Calculated properties

We ran PET-OMat-S (machine-learned potential) on Heusler Co₂MnGa in Fm3̄m and found that its average volume per atom is 11.5 Å³ per atom.
We ran optB88-vdW+SOC on cubic Pd₇Sn in Fm3̄m and found that its computed E_gap is 0.00 eV.
When hexagonal AuRhSe₂ in P6₃/mmc (+4.5% shear strain between [0001] and [11-20]) is calculated with LC-ωPBE, the computed direct band gap is 6.124 eV, the E_strained − E_unstrained is 2.075 meV/atom and the shear component of the stress tensor is 0.700 GPa.
We ran BEEF-vdW on tetragonal Sr₄Zn in I4/mmm and found that its electronic DOS in a window of about ±0.2 eV centered on the Fermi energy is 1.066 states/eV per atom.
When tetragonal strontium hafnium oxide (-0.75% uniaxial strain along [110]) is calculated with SCAN+rVV10 (remark: doubtful), the hole eff. mass (directional harmonic avg.) is 2.234 m₀.
When orthorhombic MnFe₂CoNi in Fmm2 (-1% uniaxial strain along [010]) is calculated with r2SCAN, the net spin moment is 1.80 Bohr magnetons per atom.
We ran rev-vdW-DF2 on rhombohedral Mn₂Cl₂BrI in R3m (-0.5% uniaxial strain along [0001]) and found that its net spin moment is 1.67 Bohr magnetons per atom.
When trigonal BaZrPd₂Sb₂ in P3̄m1 (-3% biaxial strain in the (0001) plane) is calculated with PBEsol+DMFT, the computed E_gap is 0.00 eV.
We ran MACE-MPA-0 (machine-learned potential) on tetragonal CoPt₇Si₂ in I4/mmm and found that its VRH shear modulus G is 70.23 GPa, its polycrystalline Young's modulus (Hill) is 189.8 GPa, its c11 is 296.4 GPa, its c12 is 187.3 GPa, its c13 is 169.4 GPa and its c33 is 277.5 GPa.
We ran r2SCAN on tetragonal RuCu₃Al₅ in I4̄m2 (+2.4% uniaxial strain along [100], other dimensions held) and found that its computed E_gap is 0.00 eV.
We ran TASK on B3P2As in Pmm2 and found that its hole eff. mass (directional harmonic avg.) is 0.225 m₀.
When rhombohedral Bi₂AsTe in R3̄m is calculated with HSE06 (remark: doubtful), the electronic DOS in a window of about ±0.2 eV centered on the Fermi energy is 0.567 states/eV per atom and the average band velocity magnitude at E_F is 10.14 10⁵ m/s.
When cubic Ti₃Ru in Fm3̄m is calculated with RPA@PBEsol (remark: doubtful: it includes the strain energy of another functional's geometry), the energy difference ΔE with respect to the Immm phase is 118.4 meV/atom.
When zinc blende beryllium telluride (+2.25% shear strain between [110] and [001]) is calculated with HSE06, the computed direct band gap is 4.222 eV, the E_strained − E_unstrained is 1.885 meV/atom and the shear component of the stress tensor is 1.204 GPa. In the lab, unstrained BeTe (F-43m) shows a smallest direct gap of 4.1 eV (298 K).
When Y6Au4AlGa in Fmmm is calculated with PET-OMat-S (machine-learned potential), the average volume per atom is 23.4 Å³ per atom.
When tetragonal AgNbWO₆ in P4̄2₁m is calculated with HSE06, the ΔE_f is -2.05 eV/atom.
We ran SG4 on trigonal HfMo₃Ti₂N₆ in P3m1 and found that its electronic DOS in a window of about ±0.4 eV centered on the Fermi energy is 0.425 states/eV per atom.
We ran r2SCAN on orthorhombic BeZn₃TeS₃ in Ima2 and found that its average volume per atom is 20.3 Å³ per atom.
When hexagonal ReFeGe in P6₃/mmc (on the lattice of MnFeGe) is calculated with MGGAC, the electronic DOS in a window of about ±0.2 eV centered on the Fermi energy is 0.825 states/eV per atom, the spin polarisation of the electronic states near the Fermi level is -50.14 % and the highest spin moment of any atom is 2.481 μB.
When trigonal InScPt₂Ga₂ in P3̄m1 (at 7.5 GPa) is calculated with r2SCAN, the unit-cell edge length a is 4.344 angstrom, the unit-cell parameter c is 6.027 angstrom, the density ρ is 11.62 g/cm^3, the average nearest-neighbor distance is 2.638 angstrom, the min. Pt–1NN distance is 2.513 angstrom and the distance from Pt to its farthest first-shell neighbor is 3.202 angstrom.
We ran HSE06 on trigonal Ag₈Li in P3̄m1 and found that its computed E_gap is 0.00 eV.
We ran PBEsol on monoclinic HfTiTa₂Si₈ in P2 (+2.25% shear strain between [001] and [010]) and found that its electronic DOS in a window of about ±0.4 eV centered on the Fermi energy is 0.271 states/eV per atom, its E_strained − E_unstrained is 2.334 meV/atom and its shear component of the stress tensor is 2.233 GPa.
When layered perovskite dipotassium manganese tetrafluoride is calculated with r2SCAN0, the computed E_gap is 5.05 eV.
We ran r2SCAN on hexagonal SiSn in P6₃mc and found that its lowest q = 0 optical phonon frequency ν_opt (minus sign if imaginary) is 52.90 cm-1.